{"formula": "4H-SiC", "sg": "P63mc", "case": "Na on C's site, 4H polytype, hexagonal (h) C site, charge +2, 1 unpaired electron, Na relaxed off the site, like an interstitial beside a vacancy, no free-carrier scattering, 1e20 defects/cm³", "xc": "HSE06 (partly with r2SCAN force constants) + T-matrix and Boltzmann transport", "remark": "the same calculation in r2SCAN missed its lab check on dopants that give free carriers; leaves out scattering by the defect's spin or reorientation; from a small supercell, whose images affect the defect strongly; rough, as a distortion around the defect is nearly unstable", "mean phonon-defect scattering rate from the mass change alone (2 THz) [ns⁻¹]": 0.011, "mean phonon-defect scattering rate from the mass change alone (3 THz) [ns⁻¹]": 0.058, "mean phonon-defect scattering rate from the mass change alone (4 THz) [ns⁻¹]": 0.19, "mean phonon-defect scattering rate from the mass change alone (6 THz) [ns⁻¹]": 1.2, "mean phonon-defect scattering rate from the mass change alone (8 THz) [ns⁻¹]": 7.3, "mean phonon-defect scattering rate from the mass change alone (12 THz) [ns⁻¹]": 6.1}
{"formula": "ZnInGaO4 (indium gallium zinc oxide)", "sg": "R3m", "case": "point defect Zr_In, ordered approximant, net defect charge +1 e, 1×10²⁶ defects/m³, e-ph scattering omitted", "xc": "PBEsol (partly with r2SCAN force constants) + T-matrix and Boltzmann transport", "remark": "the same calculation in r2SCAN missed its lab check on dopants that give free carriers; the change in the bonds probably reaches beyond the atoms calculated; the real, disordered material conducts heat much less well", "mean phonon-defect scattering rate from the mass change alone (3 THz) [ns⁻¹]": 9.8}